Calculated properties

Crystal; Symmetry; Theory; Magnetic moment [μB per atom]
KCr5Te6Se2; C2/m, no. 12; r2SCAN+rVV10; 1.1
Sr3Ir3Zn; Cmcm, no. 63; DFT-r2SCAN; 0.0
Ag3CuCl8; C2/m, no. 12; r2SCAN+rVV10; 0.0
ZrTiSn; I4/mmm, no. 139; DFT-r2SCAN; 0.0
LiCa2Rh3; R-3m, no. 166; DFT-r2SCAN; 0.2
KCuNiF6; Imma, no. 74; r2SCAN+U; 0.0
CrPt5Sb; P4/mmm; DFT-r2SCAN; 0.5
Sc2AgGa3; Fmmm, no. 69; DFT-r2SCAN; 0.0
Ba6CuAu; P-31c, no. 163; DFT-r2SCAN; 0.1
CeCu2NpO2S2; P4mm, no. 99; DFT-r2SCAN; 0.6
KLiPa2S5; I4/mcm; DFT-r2SCAN; 0.2
Ni3Co2Sb(PO4)6; P1, no. 1; r2SCAN+U; 0.0
Cs2CaMnF6; Fm-3m, no. 225; r2SCAN+U; 0.5
Ti3CrB4; Pmmm, no. 47; DFT-r2SCAN; 0.2
C12H8CuN10; P21/c, no. 14; r2SCAN+rVV10; 0.0
MgTi2Pd3; P4/mmm, no. 123; DFT-r2SCAN; 0.0